Compound, Symmetry, System, Functional, Remark, Calculated band-gap energy [eV]
MgSn3O4, Amm2, -, HSE, -, 1.46
Al3BNP3, Cm, at 2 GPa, DFT-LDA, doubtful: the gap is so narrow that the bands may be crossed or inverted, 0.13